DFT results

Q: What does DFT-PBEsol give for perovskite SrHfO3 with 1 Y for Hf and 1 Nb for Hf in 8 formula units (lowest arrangement found, stress-free, space group P-1, pseudocubic axes a ≤ b ≤ c) (remark: the same calculation in PBEsol on the r2SCAN+rVV10 structure missed its lab check)?
A: The electronic dielectric constant along a is 4.51, the high-frequency relative permittivity ε_∞ in the b direction is 4.55 and the c-axis electronic dielectric constant is 4.51.